Simulation summary

Within r2SCAN+rVV10, K5CsAs2 (No. 156) is found to have a net magnetization of 0.00 μB per atom.

Within r²SCAN, Ni4YbAs2 (No. 136) is found to have a net magnetization of 0.00 μB per atom.

Within r2SCAN+rVV10, barium hexathiohypodiphosphate (Ba2P2S6) (No. 14) is found to have a net magnetization of 0.00 μB per atom.

TiNiN2 (No. 166) was studied in r²SCAN, where its net magnetization equals 0.00 μB per atom.

bismuth nickelate (BiNiO3) (No. 161) was studied in r2SCAN+U+rVV10, where its net magnetization equals 0.20 μB per atom.

HfPS2 (No. 164) was studied in r2SCAN+rVV10, where its net magnetization equals 0.00 μB per atom.

Within PBE, Co2FeY (No. 166) is found to have a net magnetization of 1.12 μB per atom.

Within PBE, AgCu2Mg3Pr3 (No. 189) (remark: 4f moments left out) is found to have a net magnetization of 0.00 μB per atom.